Calculations on GaAl2BN4 in Pmm2 with vdW-DF-cx yield a mean electron mass of 0.41 m_e.
With HSE, we obtain for B5P3As2 in R3m a calculated band gap of 1.75 eV.
With GGA-PBE, we obtain for Al3Ga3As5Sb in Cm (-1% biaxial strain in the (001) plane) a mean electron mass of 0.06 m_e.
Calculations on Sn6Cr2Mo in C222 with LDA yield a density of states within about 0.2 eV of the Fermi level of 0.757 states/eV per atom, a spin polarisation near the Fermi level of 27.16 % and a largest spin moment on one atom of 2.827 μB.